DFT results

| Compound | Case | Theory | Remark | C 1s binding energy shift relative to C bonded to H and 2 C in gas-phase acetylacetone [eV] | Initial-state part of the C 1s shift (relative to C bonded to H and 2 C in gaseous Hacac) [eV] | Final-state (screening) part of the C 1s shift (relative to C bonded to H and 2 C in gaseous Hacac) [eV] |
|---|---|---|---|---|---|---|
| amorphous SiO2 bearing 2.1 trimethylsiloxy (OSiMe3) groups and 2.1 OH per nm² | C atom (in C5H8O2; bonded to H and 2 C) of reacted acetylacetone (enol) (turned into C6H11O2 (with CH3 from the slab, on Si)), adsorbate coverage of 0.69 per nm² | r²SCAN ΔSCF on r²SCAN+rVV10 geometries | not checked against measurements; one small patch, and a learned potential made the glass; the surface is metastable, as it has a lower form; other products may be lower | -1.42 | -0.63 | -0.79 |